Simulation summary

Calculations on YSnVS5 (Pm) with r²SCAN+rVV10 yield a density ρ of 4.18 g/cm^3, an E_compound − E_competing phases of 61 meV/atom, an E_coh per atom of 4.80 eV atom⁻¹ and a density of states at the Fermi level of 0.12 per eV per atom.
Calculations on Ba4CuO4 (R-3m) with r²SCAN yield a density ρ of 5.39 g/cm^3, an E_compound − E_competing phases of 207 meV/atom, an E_coh per atom of 4.85 eV atom⁻¹ and a density of states at the Fermi level of 0.23 per eV per atom.
With r²SCAN+rVV10, we obtain for LaYNiS5 (P21/c, no. 14) a density ρ of 4.61 g/cm^3, an E_compound − E_competing phases of 135 meV/atom and an E_coh per atom of 5.21 eV atom⁻¹.
With r²SCAN, we obtain for SrGa2GeSiO8 (C2/c, no. 15) a density ρ of 4.00 g/cm^3, an E_compound − E_competing phases of 24 meV/atom and an E_coh per atom of 5.45 eV atom⁻¹.
Calculations on Mg3WP4 (P-1) with r²SCAN+rVV10 yield a density ρ of 4.38 g/cm^3, an E_compound − E_competing phases of 163 meV/atom, an E_coh per atom of 4.01 eV atom⁻¹ and a density of states at the Fermi level of 0.16 per eV per atom.
Calculations on CsFeMoO5 (Cmcm, no. 63) with r²SCAN yield a density ρ of 3.27 g/cm^3, an E_compound − E_competing phases of 134 meV/atom and an E_coh per atom of 5.09 eV atom⁻¹.
With r²SCAN, we obtain for Mg2Al2O5 (C2/m, no. 12) a density ρ of 3.60 g/cm^3, an E_compound − E_competing phases of 38 meV/atom and an E_coh per atom of 5.91 eV atom⁻¹.
Calculations on Ru2AgP3 (Pm, no. 6) with r²SCAN+rVV10 yield a density ρ of 7.58 g/cm^3, an E_compound − E_competing phases of 58 meV/atom, an E_coh per atom of 5.04 eV atom⁻¹ and a density of states at the Fermi level of 0.17 per eV per atom.